DFT results

Y5MgPd6 (space group Immm) by r2SCAN meta-GGA -> number of 4d electrons per yttrium atom in filled states 2.0, yttrium 4d band centre (filled states only, Fermi level at zero) -2.50 eV, number of 4d electrons per palladium atom in filled states 9.3, palladium 4d band centre (filled states only, Fermi level at zero) -3.39 eV
ordered RuGe0.5Si0.5 (space group No. 123) by r2SCAN meta-GGA -> number of 4d electrons per ruthenium atom in filled states 7.5, ruthenium 4d band centre (filled states only, Fermi level at zero) -3.36 eV, number of 4s electrons per germanium atom in filled states 1.2, germanium 4s band centre (filled states only, Fermi level at zero) -10.47 eV, number of 4p electrons per germanium atom in filled states 2.5, germanium 4p band centre (filled states only, Fermi level at zero) -5.50 eV
Rb2Ag3Cl5 (space group No. 12) by r2SCAN+rVV10 -> number of 4p electrons per rubidium atom in filled states 6.0, centre of gravity of the occupied Rb 4p states with respect to the top of the valence band -9.55 eV, number of 4d electrons per silver atom in filled states 9.9, centre of gravity of the occupied Ag 4d states with respect to the top of the valence band -2.19 eV, number of 3p electrons per chlorine atom in filled states 5.7, centre of gravity of the occupied Cl 3p states with respect to the top of the valence band -2.46 eV
La2Pd3AuP4 (space group P-4m2) by r2SCAN meta-GGA -> number of 5d electrons per gold atom in filled states 9.5, gold 5d band centre (filled states only, Fermi level at zero) -5.40 eV, number of 3p electrons per phosphorus atom in filled states 3.6, phosphorus 3p band centre (filled states only, Fermi level at zero) -4.13 eV
SrRuOsP2 (space group No. 119) by r2SCAN meta-GGA -> number of 4d electrons per ruthenium atom in filled states 7.6, ruthenium 4d band centre (filled states only, Fermi level at zero) -2.94 eV, number of 5d electrons per osmium atom in filled states 7.3, osmium 5d band centre (filled states only, Fermi level at zero) -3.21 eV, number of 3p electrons per phosphorus atom in filled states 3.6, phosphorus 3p band centre (filled states only, Fermi level at zero) -4.75 eV
Ni3Co2Te8 (space group C2/m) by r2SCAN meta-GGA -> number of 5p electrons per tellurium atom in filled states 4.2, tellurium 5p band centre (filled states only, Fermi level at zero) -3.54 eV
Sc4CoNi2Au (space group No. 166) by r2SCAN meta-GGA -> number of 3d electrons per scandium atom in filled states 1.9, scandium 3d band centre (filled states only, Fermi level at zero) -2.09 eV, number of 3d electrons per cobalt atom in filled states 7.9, cobalt 3d band centre (filled states only, Fermi level at zero) -2.12 eV, number of 3d electrons per nickel atom in filled states 8.8, nickel 3d band centre (filled states only, Fermi level at zero) -2.16 eV
C7H4O2SZn (space group No. 15) by r2SCAN+rVV10 -> number of 2p electrons per oxygen atom in filled states 4.8, centre of gravity of the occupied O 2p states with respect to the top of the valence band -4.05 eV, number of 3p electrons per sulfur atom in filled states 4.5, centre of gravity of the occupied S 3p states with respect to the top of the valence band -2.31 eV
Hf2Cu2Al (space group No. 127) by r2SCAN meta-GGA -> number of 5d electrons per hafnium atom in filled states 3.1, hafnium 5d band centre (filled states only, Fermi level at zero) -2.32 eV, number of 3d electrons per copper atom in filled states 9.6, copper 3d band centre (filled states only, Fermi level at zero) -3.91 eV, number of 3p electrons per aluminum atom in filled states 2.7, aluminum 3p band centre (filled states only, Fermi level at zero) -2.82 eV
K3(AsF6)Cl2 (space group No. 12) by r2SCAN meta-GGA -> number of 3p electrons per chlorine atom in filled states 5.8, centre of gravity of the occupied Cl 3p states with respect to the top of the valence band -0.50 eV, number of 2p electrons per fluorine atom in filled states 5.6, centre of gravity of the occupied F 2p states with respect to the top of the valence band -4.37 eV
Y12Pd6Bi (space group No. 204) by r2SCAN meta-GGA -> number of 6p electrons per bismuth atom in filled states 3.9, bismuth 6p band centre (filled states only, Fermi level at zero) -3.10 eV
Ba5LaPd4 (space group C2/m) by r2SCAN meta-GGA -> number of 5p electrons per barium atom in filled states 6.0, barium 5p band centre (filled states only, Fermi level at zero) -14.22 eV, number of 5d electrons per lanthanum atom in filled states 2.0, lanthanum 5d band centre (filled states only, Fermi level at zero) -2.20 eV, number of 4f electrons per lanthanum atom in filled states 0.2, lanthanum 4f band centre (filled states only, Fermi level at zero) -2.26 eV